First-principles data

1. Si dangling bond (two O neighbors and one Si neighbor) near the interface between SiO$_{2}$ and Si$_{0.75}$Ge$_{0.25}$(110) pseudomorphically strained to Si, 1.4 Å into the amorphous SiO2 from interface 1, total charge 0, reaction: Si-H + HF → Si-F + H2: HSE06 + transition-state theory with a kT/h prefactor (remark: one path at one site in one model; the products have a lower arrangement; not checked against measurements) log10 k_−1 (k_−1 in s⁻¹, reverse step, ZPE-corrected) at 125 °C -12.8, log10 k_−1 (k_−1 in s⁻¹, reverse step, ZPE-corrected) at 400 °C -2.1
2. trivalent carbon defect bonded to three silicon atoms near the interface of SiO$_{2}$ on the polar faces of 4H-SiC, 0.8 Å into the 4H-SiC from interface 2, the C face, (000-1), of 4H-SiC against SiO2, total charge +1, reaction: C-H → bare C + H in a nearby bond: r2SCAN + transition-state theory with a kT/h prefactor (remark: one path at one site in one model; the bonds that change differ from those named; the same calculation in HSE06 missed its lab check) log10 k_−1 (k_−1 in s⁻¹, reverse step, ZPE-corrected) at 125 °C 2.7, log10 k_−1 (k_−1 in s⁻¹, reverse step, ZPE-corrected) at 400 °C 7.1
3. regular O atom near the a-SiO$_{2}$/a-InGaZnO$_{4}$ interface, 1.2 Å into the amorphous InGaZnO4 from interface 2, total charge +1, reaction: O-H → H on another O, sought towards the channel's middle: HSE06 + transition-state theory with a kT/h prefactor (remark: one path at one site in one model; not checked against measurements) log10 k_−1 (k_−1 in s⁻¹, reverse step, ZPE-corrected) at 125 °C 10.0, log10 k_−1 (k_−1 in s⁻¹, reverse step, ZPE-corrected) at 400 °C 11.4